{"formula": "RuO3(OH)(ads) → RuO4(ads) + H(ads) on the Ru(10-11) surface", "xc": "optB88-vdW//rev-vdW-DF2", "remark": "the same calculation in rev-vdW-DF2 missed its lab check; a bond is so stretched that an adsorbate may be little more than its pieces; the barrier may be far too high, as the path may not begin at the reactant's lowest pose", "activation barrier relative to the adsorbed reactant [eV]": 1.34}